Calculations on Ir incorporated on the Mg sublattice (Ir$_\text{Mg}$) in ordered Mg$_{0.25}$Zn$_{0.75}$Se (P$\bar{4}$3m) (ordered alloy) with r²SCAN (remark: the spin is unsure) yield a local magnetic moment on the Ir atom in charge state +1, within its PAW sphere of 1.13 Bohr magnetons, a local magnetic moment on the Ir atom in charge state 0, within its PAW sphere of 1.77 Bohr magnetons and a local magnetic moment on the Ir atom in charge state -1, within its PAW sphere of 1.27 Bohr magnetons.
Calculations on a neutral N monovacancy (V$_\text{N}$) in Nb$_4$N$_3$ (I4/mmm) (lowest-energy V_N site, Δμ_N = 0 relative to the elemental phase) with r2SCAN+rVV10 on rescaled r2SCAN geometries (remark: not checked against measurements) yield a defect formation enthalpy ΔH$_f$ of 2.64 eV.
With r2SCAN+rVV10, we obtain for the band of the O-H stretch of weakly hydrogen-bonded OH bonded to two Hf (one mode per cell) at the reacting site after the step O-H* + O-HfCl3* → (O)2HfCl2* + HCl (earlier: HfCl4 binds at O-H and loses Cl as HCl) on amorphous HfO$_2$ surface carrying 6.7 × 10¹⁴ OH/cm² (simulation cell of 1.2 nm²) (remark: such values missed their lab check in r2SCAN+rVV10; one small patch, and a learned potential made the glass; the product may have lower forms) a harmonic frequency ω of 3638 cm-1 and a harmonic frequency with H replaced by D of 2648 cm-1.
Calculations on an antiparallel bilayer of boron phosphide sliding from Ab Ba to Ab Cb stacking (stacking listed bottom to top, anions in uppercase) with LDA (remark: not checked against measurements; the LDA lacks long-range dispersion) yield an interlayer binding energy (in Ab Cb stacking) of 11.37 meV/Å².
Calculations on the band of the rock of CH2 bonded to C and two Mo (mixed with the twist of CH2 bonded to C and two Mo; one mode per cell) at the reacting site after the step Et* → CH2=CH2* + H* (earlier: Et is adsorbed alone) on Mo(110) with no preadsorbed species (simulation cell of 1.1 nm²) with r2SCAN+rVV10 (remark: such values missed their lab check in r2SCAN+rVV10; the product may have lower forms) yield a harmonic frequency ω of 595 cm-1 and a harmonic frequency with H replaced by D of 440 cm-1.
Calculations on an O atom (bonded to H and C, and to Zn of the surface; donating an H bond to O) of intact adsorbed hexafluoroacetylacetone (enol) on ZnO(0001) (wurtzite, hydroxylated, 5.6 bridging OH/nm²) (0.92 nm⁻² coverage) with r2SCAN ΔSCF on r2SCAN+rVV10 geometries (remark: its lab check passed, but had no case like this; the slab has an unscreened polarization field; the slab's own field lowers the top's lines by roughly 0.2 eV against the substrate's; a bond of the surface opens) yield a BE(O 1s) relative to E$_{vac}$ of the surface prior to adsorption (single-line experimental calibration) of 535.98 eV, a binding energy offset of the oxygen 1s photoemission peak from the substrate's own peak of 2.71 eV and an O 1s CLS in the initial-state approximation, relative to the substrate peak of 1.55 eV.
Calculations on a Ga atom (neighbours O at 1.89, 1.90, 1.92, 2.04 and 2.08 Å; nearest metal Ga at 2.88 Å; 5.21 Å from the defect) at an O vacancy holding one H (charge 0; as H on metal; the missing O was bonded to 1 In and 2 Ga; nearest metals Ga at 1.7 Å, In at 2.2 Å, Ga at 2.8 Å, Ga at 2.8 Å and Ga at 3.3 Å) in amorphous 1:3:2 indium-gallium-zinc oxide with r²SCAN (remark: a learned potential made the glass; this form is never the stable one in HSE06) yield a s-channel spin population in the atom's projector augmented-wave sphere of 0.003 electrons, a p spin population ρ$_p$ inside the atom's PAW sphere of 0.006 electrons and a d-projected spin population within the atomic PAW sphere of 0.006 electrons.
With LAK on r2SCAN geometries, we obtain for a Ga atom (bonded to 4 O; 3.93 Å from the defect) at an O vacancy with one H 2.6 Å away (charge -1; as H on metal; the missing O was bonded to 4 Ga; the metals nearest to the vacant site are Ga at 1.5 Å, Ga at 1.8 Å, Ga at 2.3 Å, Ga at 2.3 Å and Ga at 3.3 Å) in a-Ga$_2$O$_3$ (remark: such values missed their lab check; a learned potential made the glass; metals trap two of the electrons; the sign means little, as η is near 1) a NQCC C_Q for Ga-71 of -17.5 MHz.
With rev-vdW-DF2, we obtain for HF adsorbed on Ru/Si-terminated CsCl-type RuSi(110) precovered with 10.3 F per nm² (0.97 nm² cell) (remark: the surface itself rearranges; the layer rearranges into a lower form than its reference; the layer has a lower arrangement that the search missed; the search may have missed a lower arrangement of the layer; may include a further rebuilding of the surface; the layer is metastable) a shortest adsorbate-to-substrate F–Ru bond distance of 2.33 Å and a F-H bond length of the adsorbed species of 0.97 Å.
With r²SCAN, we obtain for Ga migration by the vacancy mechanism in W2C (P-31m) (on W's site, paired with a vacancy of W) (remark: not checked against measurements; activation energies built on it missed their lab check) a migration barrier E$_m$ (∥ [001]) of 3.27 eV, an upper limit on the migration energy for diffusion in all three dimensions of 3.63 eV and an E$_{saddle}$,max (solute hops) − E$_{min}$ (solute–vacancy pair) of 2.75 eV.
With r2SCAN+rVV10//rev-vdW-DF2, we obtain for the reaction CHCHCHCHC* → CHCHCH* + CHC* on Si-terminated Mo5Si3(110) (remark: the same calculation in rev-vdW-DF2 missed its lab check) an activation energy (E$_a$) relative to the adsorbed reactant state of 1.38 eV.
With RPBE, we obtain for fcc Cu Σ9 (114)[1$\bar{1}$0] symmetrical tilt grain boundary with Bi impurity (A = 1.08 nm² per solute) (remark: only its sign in r2SCAN was checked against measurements) a ΔW$_{sep}$ per solute atom (Rice-Wang), as-cleaved solute site, negative for embrittlement of -1.04 eV.
With PBEsol on r2SCAN geometries, we obtain for Li-for-Ta substitution in amorphous Ta$_4$N (averaged over sites) (remark: not checked against measurements; a learned potential made the glass) a substitutional defect formation energy (bulk Li and bulk Ta reservoirs) of 0.86 eV.
Calculations on an O atom (bonded to 2 In and 1 Ga at 1.84 to 2.22 Å) in amorphous 3:2:1 indium-gallium-zinc oxide (pristine structure from quench run 6) with r²SCAN (remark: such values missed their lab check; a learned potential made the glass) yield a ¹⁷O quadrupolar coupling constant C_Q of 5.50 MHz and an EFG asymmetry parameter η of 0.47.
Calculations on the reaction HfH(NH2)(Cp)* → HfH(Cp)* + NH2* on Hf/N-terminated HfN(100) with harmonic transition-state theory on r2SCAN+rVV10//rev-vdW-DF2 (remark: the same calculation in rev-vdW-DF2 missed its lab check on barriers) yield a log10 of the forward rate constant in s⁻¹ at 200 °C of -0.8, a log10 of the forward rate constant in s⁻¹ at 300 °C of 1.6, a log10 of the forward rate constant in s⁻¹ at 400 °C of 3.2 and a log10 of the reverse rate coefficient in s⁻¹ per surface site at 300 °C, for unit coverages of the reacting species of 9.6.
Calculations on an unsupported 6-cation-layer (100) slab cleaved from ferroelectric o-ZrO$_2$ (Pca21) (In-doped in the outermost cation plane, 2 Zr replaced and 1 O removed per 1×2 cell of 51 Å², no adsorbates, polar axis c) with one-shot HSE06 on r2SCAN+rVV10 orbitals and geometries (remark: not checked against measurements; the doped film is only metastable) yield a dopant solution energy per In atom, bixbyite In$_2$O$_3$ consumed and monoclinic ZrO$_2$ released of 0.211 eV per In.
With ωB97X-D3(BJ), we obtain for the initial complex formed between RhCl3 and CH3CH2OH in the gas phase before protolytic cleavage to Rh(CH3CH2O)Cl2 and HCl (singlet) (remark: a ground state's spin is unsure) an entropy minus the summed entropies of the isolated reactants, all at 1 bar and 298 K of -165.0 J/(mol K).
With GGA-PBEsol, we obtain for Si diffusion along the Σ7 (21-30)[0001] symmetric tilt grain boundary in hcp Ru (remark: the same calculation in r2SCAN missed its lab check) a segregation energy from the Ru lattice interior, most stable bulk site as reference (negative = stable segregation) of -1.42 eV.
Calculations on antiparallel bilayer CdI$_2$-type ZnCl$_2$ on GaS, AbbA BaC stacking (stacking listed bottom to top, anions in uppercase, layers strained to a common in-plane lattice constant) with optB86b-vdW (remark: not checked against measurements) yield a computed energy band gap of 2.53 eV.
Calculations on Al on Si's site next to Hf on Si's site in β-Si3N4 (P63/m) (charge 0, spin 1/2, about Cs symmetry, nucleus: Hf with 5 N at 1.97 to 2.78 Å, part of the defect, 2.02 Å from the atom with the most spin) with PBEsol on HSE06 geometries (remark: the isotropic part lacks core polarization) yield an A$_{iso}$(¹⁷⁷Hf) of -17.7 MHz and an axial part (A∥ − A$_{iso}$)/2 of the ¹⁷⁷Hf hyperfine tensor of 4.03 MHz.
With DD-PBE0 on HSE06 geometries, we obtain for La incorporated on the Al sublattice adjacent to Cl incorporated on the O sublattice (La$_\text{Al}$–Cl$_\text{O}$) in alpha-Al$_2$O$_3$ (R$\bar{3}$c) (charge 0, spin 1/2, about C1 symmetry, nucleus: Al with 6 O at 1.85 to 2.11 Å, 2.95 Å from the atom with the most spin) (remark: this charge is never the stable one; the isotropic part lacks core polarization) a ²⁷Al isotropic hyperfine coupling constant of 545 MHz and a ²⁷Al anisotropic hyperfine constant b (A∥ = a + 2b) of 16.5 MHz.
With HSE06 ΔSCF on r2SCAN geometries, we obtain for an In atom (with a share of the trapped electrons; neighbours O at 2.03, 2.16 and 2.19 Å; nearest metal Zn at 2.69 Å; 1.64 Å from the defect) at an O vacancy with one H 3.5 Å away (charge -1; as H on metal; the missing O was bonded to 2 In and 1 Zn; the metals nearest to the vacant site are In at 1.6 Å, Zn at 1.7 Å, Zn at 1.8 Å, In at 3.6 Å and Zn at 4.0 Å) in amorphous 2:1:2 indium-gallium-zinc oxide (remark: not checked against measurements; a learned potential made the glass; metals trap two of the electrons, and in HSE06 such forms are almost never as stable as charge +1; without the cell's charged background, about 0.2 eV higher per unit of positive charge) an In 3d XPS binding energy shift vs. the mean over In atoms in the defect-free film of 0.08 eV.
Calculations on CH3OH adsorbed on Ir(111) precovered with 3.1 acac per nm² (1.61 nm² cell, acac: acetylacetonate) with rev-vdW-DF2 (remark: this method missed its lab check on clean surfaces; the layer has a lower arrangement that the search missed; the search may have missed a lower arrangement of the layer) yield an adsorption energy E$_{ads}$ (negative = bound) of -0.44 eV.
Calculations on Cr incorporated on the La sublattice (Cr$_\text{La}$) in A-La$_2$O$_3$ (M$_{tot}$ = 1 μ_B at q = +2, M$_{tot}$ = 2 μ_B at q = +1) with HSE (remark: the carrier changes its orbital on the way; such barriers missed their lab check, and real ones can be far lower) yield a classical barrier for electron capture at charge state +2 (configuration-coordinate diagram) of 1.41 eV and a Marcus barrier for conduction-band electron capture by the +2 charge state of 1.38 eV.
With spin-polarized r2SCAN+rVV10 on geometries relaxed without spin, we obtain for the Ti/o-Hf$_{0.5}$Zr$_{0.5}$O$_2$/Ti stack in short circuit ((001)-oriented Pca2_1 film, (0001)-oriented metal) (8 cation planes thick, ordered alloy, hcp Ti strained to fit the film, abrupt single-domain model, polarization counted from cubic fluorite, polarized from bottom to top, with one O moved from the film's outermost layer into the electrode at the bottom interface, one per 79 Å², neutral cell) (remark: the same calculation in r2SCAN+rVV10 missed its lab check; the film became distorted at an interface) an energy with that O displaced into the electrode, relative to leaving it in place of 0.21 eV.
With rev-vdW-DF2//r2SCAN+rVV10, we obtain for the reaction HBr(g) → HBr(surface, split or whole) on rearranged form of bare monoclinic ZrO2(001), after adsorbing 11.2 HBr per nm² (1.07 nm² cell) (remark: not checked against measurements; a rebuilt layer, which a real surface needn't reach) a mean ΔE$_{rxn}$ from zero up to this coverage of -1.07 eV and an avg. reaction energy, initial coverage 8.4 nm⁻², final coverage as stated of -0.56 eV.
With ωB97M-V//ωB97X-D3(BJ), we obtain for the reactant complex of the gas-phase protolysis SnCl$_2$ + CH$_3$C(O)OH → Sn(CH$_3$C(O)O)Cl + HCl (calculated as a singlet) (remark: not checked against measurements) a H(298 K) − ΣH(free reactants, 298 K) of -91.1 kJ/mol.
With optB86b-vdW on r2SCAN geometries, we obtain for Li on Zr's site in ZrSi2 (Cmcm) (remark: not checked against measurements) a Li impurity formation energy, referenced to bulk Li and bulk Zr of 2.36 eV.
With rev-vdW-DF2//r2SCAN+rVV10, we obtain for the etch step (*O)SiF3 + H2O(g) → *OH + SiF3(OH)(g) (H2O breaking the last Si-O back bond; once the site has reacted with 2 HF; the site also has a dative bond to *NH2) on amorphous Si$_2$N$_2$O surface with 1.7 NH$_2$/nm², 3.4 OH/nm² and 3.4 NH/nm² (at the Si whose 1.77 Å bond ruptures, initially bound to F at 1.64, 1.64 and 1.67 Å, N at 1.74 Å and O at 1.77 Å, lateral cell area 1.18 nm²) (remark: r2SCAN+rVV10 missed its lab check on barriers; a higher saddle may lie on the way; its edge-sharing tetrahedra may be unusually reactive; one patch of a glass that a learned potential made; one site of one small amorphous model; other bonds change too; the reference surface relaxed to a lower form; the surface is metastable, as it has a lower form) a reaction barrier measured from the adsorbed initial state of 1.62 eV, a relative TS energy (separated reactants = 0) of 1.10 eV and a reverse barrier height (from an intermediate state) of 1.79 eV.
Calculations on a PKA on the Si sublattice of SiO$_2$ (180-atom α-quartz-type supercell at 0 K, 35.7 eV transferred to a primary knock-on atom with 4 bonded O neighbors, impulse tilted approx. 3° from [11$\bar{2}$0] and 56° from the direction toward one of them, Si atom at forward distance 4.9 Å and perpendicular distance 0.3 Å, individual trajectory) with r2SCAN molecular dynamics yield a distance of the primary knock-on atom (PKA) from its initial position at 37.46 fs of 3.65 Å, a distance of the primary knock-on atom (PKA) from its initial position at 54.99 fs of 4.09 Å, a distance of the primary knock-on atom (PKA) from its initial position at 83.77 fs of 4.15 Å, a distance of the primary knock-on atom (PKA) from its initial position at 124.93 fs of 4.00 Å, a distance of the primary knock-on atom (PKA) from its initial position at 185.52 fs of 3.46 Å and a distance of the primary knock-on atom (PKA) from its initial position at 277.55 fs of 1.50 Å.
Calculations on BaTiO$_3$ (perovskite, 8 f.u. cell, 1 In in place of Ti, 1 F in place of O) (most stable of the configurations tested, unstressed, P1 space group) with HSE06 on r2SCAN+rVV10 geometries (remark: not checked against measurements) yield a computed energy band gap of 3.85 eV.
Calculations on the aqueous cleavage of the Si-Si bond of SiH$_2$-Si on an edge of a ten-atom silicon cage capped with H, as on a (100) face (a cluster model of silicon), by water (helped by H$_3$PO$_4$) (reactants plus 3 explicit H2O, etchant conc. 1 M, direct non-adduct route) with ωB97M-V/SMD//B3LYP-D4 (remark: this method missed its lab check) yield a Gibbs free energy of association of the separated reactants into the reactant complex at 25 °C of 34.7 kJ/mol, a free energy of transition state TS1 above the separated reactants, Si-O formation, Si-Si breaking and transfer of 2 H, 25 °C of 128.3 kJ/mol, a Gibbs free energy of the intermediate (bond cleaved, new group on the central atom) relative to the separated reactants at 25 °C of 114.4 kJ/mol, a G$_{rel}$ of the 2nd TS (2 H transfers, T = 25 °C, zero at isolated reactants) of 127.6 kJ/mol and a relative free energy of the product complex (PC) at 25 °C, with the sum of the isolated reactants set to zero of -18.4 kJ/mol.